DFT results

Crystal & Space group & Case & Theory & Remark & Result \\
\hline
Li$_{3}$ClI$_{2}$ & Imm2, #44 & - & DFT-LDA & - & volume 26 Å3/atom \\
In$_{3}$Ga$_{2}$N$_{4}$As & R3m, #160 & under uniaxial strain of +0.75% in the [0001] direction & r²SCAN & - & a-axis length 3.540 angstrom; cell parameter along the c axis 44.41 angstrom; D$_{calc}$ 6.356 g/cc; mean NN distance 2.090 angstrom; minimum first-shell distance around N 1.921 angstrom; maximum distance from N to its first-shell neighbors 2.188 angstrom \\
BaPdGe3 & I4mm & - & r2SCAN+D3(BJ)-ATM & - & volume 22 Å3/atom \\
CaRh$_{2}$Sn$_{2}$ & Fmmm, #69 & - & r2SCAN+rVV10 & - & volume 21 Å3/atom \\
CaYAgTe3 & Cmcm & - & PET-OMAD-S+D3(BJ) (machine-learned potential) & - & lowest zone-center optical phonon frequency (negative if imaginary) 39.59 cm⁻¹ \\
Sc$_{4}$GaN$_{5}$ & I4/m, #87 & - & PET-OMat-S (machine-learned potential) & - & heat of formation -1.5 eV atom⁻¹ \\
BaZrAs$_{2}$ & P6$_{3}$/mmc, #194 & - & WC & - & DOS within ~0.2 eV of E$_{F}$ 0.207 states/eV per atom \\
LaNi2Ga & R-3m & - & HSE & - & lowest zone-center optical phonon frequency (negative if imaginary) 79.99 cm⁻¹ \\
TaRuNiCu & Pmmm, #47 & under biaxial strain of -2.4% in the (001) plane, other dimensions fixed & HISS & - & calculated E$_{g}$ 0.0 eV \\
Cs$_{3}$LaLu$_{2}$S$_{6}$ & Cm, #8 & - & r²SCAN & - & lowest zone-center optical phonon frequency (negative if imaginary) 52.47 cm⁻¹; average electronic part of the relative permittivity 4.600; long-wavelength refractive index n$_{∞}$ averaged over polarisation directions 2.145 \\
Cs$_{2}$SF$_{4}$Cl$_{2}$ & I4/m, #87 & - & GGA-PBEsol & - & volume 27 Å3/atom \\
Tl2VF6 & Fm-3m & +0.8% uniaxial strain along [111] & GGA-PBEsol & - & a-axis length 8.498 angstrom; D$_{calc}$ 6.209 g/cc; mean NN distance 2.104 angstrom; minimum first-shell distance around Tl 3.007 angstrom; maximum distance from Tl to its first-shell neighbors 3.029 angstrom; average lateral strain -0.294 % \\
MgLi$_{2}$SiSe$_{4}$ & I$\bar{4}$2m, #121 & - & HISS+SOC & - & average electron effective mass 0.26 m_e \\
MgPbP$_{2}$ & I$\bar{4}$2d, #122 & - & r²SCAN & - & D$_{calc}$ 4.614 g/cc; mean NN distance 2.562 angstrom; a-axis length 5.961 angstrom; cell parameter along the c axis 11.89 angstrom; mean Pb-site bond distance (CN = 4) 2.615 angstrom \\
Ba3NiO4 & R-3c & +2.4% uniaxial strain along [11-20], other dimensions held & rigid-ion Morse (force field) & - & lowest zone-center optical phonon frequency (negative if imaginary) 43.38 cm⁻¹ \\
PtNiAgAl$_{3}$ & P4mm, #99 & - & PET-OMat-S (machine-learned potential) & - & volume 14 Å3/atom \\
KNa$_{2}$LaI$_{6}$ & R3, #146 & (0001) plane strained biaxially by +0.5% & r²SCAN & - & elastic strain energy 0.124 meV/atom; mean in-plane stress σ$_{∥}$ (positive = tensile) 0.091 GPa \\
Sr$_{2}$Se$_{3}$ & I4$_{1}$md, #109 & pressurized to 4 GPa & PET-OMat-S (machine-learned potential) & without LO-TO splitting & top zone-centre optical mode 206 cm⁻¹ \\
ditantalum silicide (Ta$_{2}$Si) & P$\bar{3}$m1, #164 & (10$\bar{1}$0) plane strained biaxially by -1% & r²SCAN & - & lowest zone-center optical phonon frequency (negative if imaginary) 119.7 cm⁻¹ \\
In$_{2}$H$_{2}$IBr$_{3}$ & P3m1, #156 & at the lattice parameters of Sc$_{2}$H$_{2}$IBr$_{3}$ & DFT-LDA & - & DOS within ~0.2 eV of E$_{F}$ 0.208 states/eV per atom \\
MgZn$_{3}$SeTe$_{3}$ & R3m, #160 & - & PET-MAD-S 1.6+D3(BJ) (machine-learned potential) & - & heat of formation -0.8 eV atom⁻¹ \\
CoAl$_{7}$ & Fm$\bar{3}$m, #225 & - & r²SCAN & - & lowest zone-center optical phonon frequency (negative if imaginary) 101.7 cm⁻¹ \\
In$_{4}$P$_{3}$As & P3m1, #156 & - & GGA-PBEsol & - & Debye temperature derived from elastic moduli 275.6 K \\
InGaAlBAs$_{3}$N & P1, #1 & - & GGA-PBEsol & - & average electron effective mass 0.19 m_e \\
PdNi$_{3}$Si$_{4}$ & Amm2, #38 & (100) plane strained biaxially by -2% & GGA-PBEsol & - & room-temperature resistivity 12 μΩ cm \\
Cd$_{3}$ZnS$_{2}$Se$_{2}$ & R3m, #160 & - & r²SCAN & - & lowest zone-center optical phonon frequency (negative if imaginary) 28.59 cm⁻¹ \\
half-Heusler ZrPtSn & - & under uniaxial strain of +3% in the [001] direction & HSE & - & calculated E$_{g}$ 1.2 eV \\
Ba$_{2}$PtAl$_{2}$ & R$\bar{3}$m, #166 & - & optB86b-vdW & - & DOS within ~0.2 eV of E$_{F}$ 1.016 states/eV per atom \\
tetragonal PbTiO3 & P4mm & -3.6% uniaxial strain along [100], other dimensions held & MS-B86bl & - & elastic strain energy 12.10 meV/atom; uniaxial stress (+ tensile, − compressive) -7.456 GPa \\
Ca$_{2}$Fe$_{2}$Ge$_{2}$C & C2/m, #12 & - & PET-OMat-S (machine-learned potential) & - & heat of formation -0.4 eV atom⁻¹ \\
Sc$_{2}$AsSe & P4/mmm, #123 & - & MACE-MPA-0 (machine-learned potential) & - & B$_{0}$ 82 GPa \\
CoPtCu$_{10}$ & C2/m, #12 & - & GGA-PBEsol & - & total magnetic moment per atom 0.1 μ_B/atom \\